Relaxed structures from a DFT study of an ordered monolayer of the silanetriol C6H7F9O3Si (O-H* + R-Si(OH)3 → O-Si(OH)2R* + H2O, R = 1H,1H,2H,2H-perfluorohexyl) on β-Si3N4(0001) with 6.0 OH and 6.0 NH per nm²; 2 molecules per nm², 1 per cell

They can include metastable forms, forms that only their symmetry keeps from distorting, and reference structures, such as a clean host or a free molecule. Many lattices were held, and may come from another functional. Learned potentials proposed many of the starting structures, and made any amorphous part.

A slab (6 C, 9 F, 17 H, 20 N, 5 O and 16 Si atoms), relaxed in rev-vdW-DF2 with the first 20 atoms held:
73
Lattice="6.5791 3.7984 0 -6.5791 3.7984 0 0 0 36" pbc="T T F"
H 1.971 1.461 1
H 4.328 4.775 1
H 0.28 5.159 1
H -0.657 2.727 1.36
H -3.89 3.005 1.359
H -2.033 5.664 1.36
Si 1.52 2.207 2.197
N -0.203 2.392 2.197
N -4.406 2.779 2.197
N 2.193 3.798 2.197
Si 3.908 4.011 2.197
Si 1.152 5.177 2.197
N -1.97 6.225 2.197
N 1.97 1.372 3.649
Si -1.152 2.42 3.649
Si -3.908 3.586 3.649
N -2.193 3.798 3.649
N 4.406 4.818 3.649
N 0.203 5.205 3.649
Si -1.52 5.389 3.649
Si 1.516 2.207 5.106
N -0.216 2.391 5.111
N -4.4 2.791 5.111
N 2.191 3.8 5.122
Si 3.912 4.008 5.113
Si 1.152 5.185 5.113
N -1.962 6.213 5.114
N 1.993 1.386 6.561
Si -1.153 2.403 6.586
Si -3.909 3.589 6.585
N 4.383 4.82 6.571
N 0.212 5.2 6.579
Si -1.51 5.399 6.594
N -2.187 3.798 6.697
Si 1.566 2.209 8.018
N -0.135 2.365 7.972
N -4.441 2.738 7.982
Si 1.146 5.152 8.039
N -1.968 6.293 7.99
N 2.194 3.799 8.145
Si 3.899 4.051 8.059
H -0.628 2.657 8.818
H -3.802 2.861 8.773
H -2.04 5.705 8.823
O 2.063 1.4 9.389
O 4.298 4.896 9.421
O 0.235 5.179 9.461
H 5.128 4.575 9.865
H 0.455 4.426 10.058
H 0.101 6.766 10.205
O -0.038 0.081 10.594
Si 1.218 1.137 10.761
O 0.524 2.61 11.119
H -2.339 5.23 11.419
H -0.177 2.634 11.797
H -3.939 3.259 11.768
C -4.209 4.287 12.077
C -2.934 5.102 12.339
F -0.017 5.253 12.512
H 3.413 2.311 12.721
F -1.736 3.118 12.903
H -4.79 4.183 13.009
C -2.061 4.402 13.363
C -0.719 5.125 13.685
F 2.351 5.052 13.798
F -1.019 6.381 14.146
F 0.469 3.144 14.342
F -2.731 4.224 14.552
C 0.218 4.435 14.732
C 1.614 5.113 14.931
F 1.475 6.406 15.298
F -0.402 4.416 15.944
F 2.278 4.454 15.906

A slab (6 C, 9 F, 17 H, 20 N, 5 O and 16 Si atoms), relaxed in rev-vdW-DF2 with the first 20 atoms held:
73
Lattice="6.5791 3.7984 0 -6.5791 3.7984 0 0 0 36" pbc="T T F"
H 1.971 1.461 1
H 4.328 4.775 1
H 0.28 5.159 1
H -0.657 2.727 1.36
H -3.89 3.005 1.359
H -2.033 5.664 1.36
Si 1.52 2.207 2.197
N -0.203 2.392 2.197
N -4.406 2.779 2.197
N 2.193 3.798 2.197
Si 3.908 4.011 2.197
Si 1.152 5.177 2.197
N -1.97 6.225 2.197
N 1.97 1.372 3.649
Si -1.152 2.42 3.649
Si -3.908 3.586 3.649
N -2.193 3.798 3.649
N 4.406 4.818 3.649
N 0.203 5.205 3.649
Si -1.52 5.389 3.649
Si 1.506 2.201 5.11
N -0.222 2.392 5.111
N -4.389 2.786 5.107
N 2.189 3.794 5.132
Si 3.911 4.005 5.111
Si 1.153 5.185 5.118
N -1.959 6.213 5.115
N 1.943 1.368 6.569
Si -1.157 2.407 6.588
Si -3.899 3.6 6.568
N 4.388 4.808 6.578
N 0.231 5.244 6.594
Si -1.495 5.399 6.593
N -2.184 3.806 6.668
Si 1.526 2.215 8.037
N -0.164 2.432 7.98
N -4.356 2.748 8.02
Si 3.883 4.01 8.039
N -1.999 6.258 7.995
Si 1.144 5.178 8.082
N 2.179 3.797 8.169
H -3.527 2.579 8.61
H -0.592 2.883 8.797
H -2.169 5.643 8.797
H -4.533 4.139 9.027
O 1.989 1.296 9.35
O 4.283 4.897 9.358
O 0.257 5.203 9.465
H 0.006 6.083 9.841
H 0.675 0.678 10.336
O -0.109 0.197 10.722
Si -1.492 1.096 10.791
O -1.206 2.705 10.984
H 2.136 5.092 11.377
H -0.464 3.015 11.532
H 3.764 3.102 11.766
C 3.989 4.136 12.09
C 2.682 4.915 12.321
F -0.27 5.181 12.512
F 1.317 2.984 12.57
H 2.884 5.896 12.779
H 4.553 4.053 13.033
C 1.742 4.145 13.225
C 0.46 4.924 13.648
F -2.633 4.746 13.742
F 0.842 6.121 14.192
F -0.702 2.915 14.28
F 2.366 3.733 14.382
C -0.479 4.209 14.677
C -1.884 4.87 14.862
F -1.755 6.18 15.167
F -2.529 4.248 15.874
F 0.127 4.194 15.897

A slab (6 C, 9 F, 17 H, 20 N, 5 O and 16 Si atoms), relaxed in rev-vdW-DF2 with the first 20 atoms held:
73
Lattice="6.5791 3.7984 0 -6.5791 3.7984 0 0 0 36" pbc="T T F"
H 1.971 1.461 1
H 4.328 4.775 1
H 0.28 5.159 1
H -0.657 2.727 1.36
H -3.89 3.005 1.359
H -2.033 5.664 1.36
Si 1.52 2.207 2.197
N -0.203 2.392 2.197
N -4.406 2.779 2.197
N 2.193 3.798 2.197
Si 3.908 4.011 2.197
Si 1.152 5.177 2.197
N -1.97 6.225 2.197
N 1.97 1.372 3.649
Si -1.152 2.42 3.649
Si -3.908 3.586 3.649
N -2.193 3.798 3.649
N 4.406 4.818 3.649
N 0.203 5.205 3.649
Si -1.52 5.389 3.649
Si 1.51 2.205 5.11
N -0.219 2.396 5.106
N -4.392 2.79 5.114
N 2.193 3.797 5.127
Si 3.914 4.003 5.113
Si 1.155 5.187 5.113
N -1.961 6.21 5.115
N 1.952 1.376 6.573
Si -1.155 2.412 6.581
Si -3.919 3.597 6.592
N 4.405 4.807 6.577
N 0.224 5.222 6.578
Si -1.499 5.392 6.593
N -2.196 3.8 6.689
Si 1.54 2.224 8.036
N -0.153 2.429 7.967
N -4.425 2.754 8.026
Si 3.907 4.019 8.041
N -1.986 6.257 8.001
Si 1.141 5.15 8.062
N 2.209 3.801 8.152
H -3.656 2.704 8.706
H -0.565 2.972 8.731
H -2.267 5.631 8.762
O 1.997 1.448 9.431
H -4.832 4.294 9.411
O 4.349 4.881 9.383
O 0.22 5.031 9.419
H -0.204 5.861 9.749
O -0.467 7.287 10.74
Si -1.499 1 10.836
H 0.19 2.532 10.793
O -0.687 2.38 11.197
H 0.024 7.033 11.545
F -3.623 3.441 11.728
H 2.854 4.295 11.79
C 3.845 4.517 12.221
F 1.879 1.972 12.639
H 4.157 3.582 12.72
F 1.441 6.084 12.862
C -3.867 2.861 12.955
C -2.839 1.813 13.299
H -1.878 2.33 13.443
F 0.329 0.737 13.662
C 1.571 1.314 13.788
C -3.946 3.998 14.023
F -2.715 4.6 14.085
H 3.439 5.186 14.269
F 0.587 3.349 14.505
C 1.434 2.381 14.924
F 2.63 2.951 15.208
F -4.205 3.421 15.243
F 0.935 1.833 16.052

A slab (12 H, 20 N, 3 O and 15 Si atoms), relaxed in rev-vdW-DF2 with the first 20 atoms held:
50
Lattice="6.5791 3.7984 0 -6.5791 3.7984 0 0 0 36" pbc="T T F"
H 1.971 1.461 1
H 4.328 4.775 1
H 0.28 5.159 1
H -0.657 2.727 1.36
H -3.89 3.005 1.359
H -2.033 5.664 1.36
Si 1.52 2.207 2.197
N -0.203 2.392 2.197
N -4.406 2.779 2.197
N 2.193 3.798 2.197
Si 3.908 4.011 2.197
Si 1.152 5.177 2.197
N -1.97 6.225 2.197
N 1.97 1.372 3.649
Si -1.152 2.42 3.649
Si -3.908 3.586 3.649
N -2.193 3.798 3.649
N 4.406 4.818 3.649
N 0.203 5.205 3.649
Si -1.52 5.389 3.649
Si 1.51 2.202 5.113
N -0.218 2.397 5.106
N -4.395 2.791 5.114
N 2.194 3.796 5.135
Si 3.915 4.006 5.111
Si 1.156 5.185 5.114
N -1.962 6.211 5.112
N 1.945 1.373 6.578
Si -1.155 2.409 6.577
Si -3.908 3.6 6.588
N 4.396 4.814 6.567
N 0.223 5.214 6.584
Si -1.505 5.399 6.589
N -2.187 3.801 6.68
N -0.159 2.427 7.994
N -4.392 2.742 8.025
Si 1.152 5.162 8.047
N -1.984 6.276 7.973
Si 1.558 2.209 8.062
Si 3.91 4.028 8.051
N 2.204 3.806 8.202
H -0.487 3.156 8.641
H -3.587 2.619 8.658
H -1.96 5.737 8.842
H -1.28 1.412 9.284
H -4.715 4.2 9.27
O 2.013 1.369 9.4
O 4.364 4.912 9.371
O 0.12 5.12 9.361
H 0.559 4.815 10.177
